HSE06+D3(BJ) gives hafnium-site lutetium (site 2 of 4) in Hf₄S₃Se₄Te [P3m1] (substitution level 1/12) a density of states within about 0.4 eV of the Fermi level of 0.102 states/eV per atom.

optB88-vdW predicts that iron-site tantalum in FeSi [Pm3̄m] (substitution level 1/16) has a density of states within about 0.4 eV of the Fermi level of 0.443 states/eV per atom.

rMS-RPBEl gives a neutral missing arsenic atom in Al₂AsP [R3̄m] (32-site supercell) a density of states within about 0.4 eV of the Fermi level of 0.213 states/eV per atom.

HSEsol gives CoMo₂Ti₃ [P4/mmm] a density of states within about 0.4 eV of the Fermi level of 0.842 states/eV per atom, a spin polarisation near the Fermi level of -9.18 % and a largest spin moment on one atom of 1.611 μB.

HSE gives Co₅FeZr₆ [Cmmm] a density of states within about 0.4 eV of the Fermi level of 0.395 states/eV per atom, a spin polarisation near the Fermi level of 38.99 % and a largest spin moment on one atom of 2.061 μB.

HSE predicts that Al₅Co₂Ru₃ [P2/m] has a density of states within about 0.4 eV of the Fermi level of 0.346 states/eV per atom.

GGA-PBEsol gives V2Al3 [C2/m] a density of states within about 0.4 eV of the Fermi level of 0.495 states/eV per atom.

vdW-DF3-opt1 gives Zr substituting for Nb in NbPd2 [Immm] (1 in 9) a density of states within about 0.4 eV of the Fermi level of 0.646 states/eV per atom.

r²SCAN+SOC predicts that arsenic-site phosphorus in AsLa₄S₂Sn [P2/m] (substitution level 1/4) has a density of states within about 0.4 eV of the Fermi level of 0.329 states/eV per atom.

HSE12s gives AlMo₄W [C2/m] a density of states within about 0.4 eV of the Fermi level of 0.423 states/eV per atom.

HSE gives PdNi7GeSi7 [Pm] a density of states within about 0.4 eV of the Fermi level of 0.212 states/eV per atom.

GGA-PBEsol predicts that Sc5Ti3N8 [R-3m] has a density of states within about 0.4 eV of the Fermi level of 0.251 states/eV per atom.